First-principles data

La5ScO9 (Cm) was studied in r2SCAN+SOC (remark: doubtful: it includes the strain energy of another functional's geometry), where its mixing energy relative to Sc2O3 and La2O3 in the C2/m structure equals 38.15 meV atom⁻¹.

Within PBEsol, La4Sc2O9 (Cm) (remark: doubtful: the cell and its end members may not have kept one structure) is found to have a mixing energy relative to Sc2O3 and La2O3 in the C2/m structure of 65.53 meV atom⁻¹.